r2SCAN predicts that an O atom (bonded to 2 In and 2 Zn; to 1 In and 2 Zn without the defect; 2.72 Å from the defect) at interstitial H (charge -1; as a hydroxyl; nearest metals Zn at 2.1 Å, Ga at 2.4 Å, In at 2.5 Å, Zn at 2.6 Å and Zn at 2.7 Å) in amorphous InGaZnO$_{4}$ (remark: not checked against measurements; a learned potential made the glass; metals trap two of the electrons, and in HSE06 such forms are almost never as stable as charge +1; includes a lasting rearrangement of the glass; without the cell's charged background, about 0.2 eV higher per unit of positive charge; with the core hole its sign may differ) has an initial-state O 1s binding-energy shift (relative to its element's mean in the defect-free film) of 0.26 eV and an initial-state O 1s binding-energy shift (relative to the same atom without the defect) of 1.02 eV. ωB97M-V//r2SCAN+rVV10 with a CCSD(T) cluster correction predicts that the etch step H(g) → H (on its neighbour O), with none of the surface's bonds parted (the first reaction of H• near the Si-O back bond of (*O)2(*S)SiF; S in place of one of the site's O neighbours) on α-cristobalite SiO$_{2}$(101) with 4.9 single Si-OH groups per nm² (1.63 nm² slab cell) (remark: not checked against measurements) has an adsorption energy before reaction (negative if bound) of 0.03 eV.